First-principles data

1. gaseous CH3Br, name: bromomethane: binary-encounter-Bethe (BEB) theory on G0W0 levels//ωB97X-D3(BJ) (remark: not checked against measurements) electron kinetic energy at the ionisation cross-section peak (E_peak) 65 eV